Computed values

| formula | symmetry | case | functional | result |
|---|---|---|---|---|
| Ca₂AuScO₄ | P4/mmm | - | PBE | V/N 14.2 A^3/atom |
| PF₄Br | P4/nmm | fixed PF₄I cell | HSE06@PBE | calculated E_g (direct) 3.605 eV |
| FeCoMn2 | F-43m | +2% biaxial strain in the (111) plane, other dimensions held | MACE-MPA-0 (machine-learned potential) | strain energy 7.751 meV atom⁻¹; average of the two in-plane principal stresses (tension taken as positive) 5.312 GPa |
| BiAlPAs | Pmm2 | - | PBE | formation energy -0.04 eV per atom |